Simulation summary

* RuZnSn [I4/mmm]: r²SCAN abs(m_spin) on Ru (SOC) 0.32 Bohr magnetons
* rhombohedral K₂Cu₂IrO₆ [#166]: r²SCAN abs(m_spin) on Cu (SOC) 0.33 Bohr magnetons
* monoclinic Mg₂VWO₆ [#14]: r2SCAN+U abs(m_spin) on V (SOC) 1.53 Bohr magnetons, abs(m_spin) on W (SOC) 0.42 Bohr magnetons
* Ni4PdPt5 [Pmmm]: r²SCAN abs(m_spin) on Ni (SOC) 0.96 Bohr magnetons, abs(m_spin) on Pd (SOC) 0.19 Bohr magnetons, abs(m_spin) on Pt (SOC) 0.37 Bohr magnetons, total spin magnetic moment with spin-orbit coupling 5.52 μB per formula unit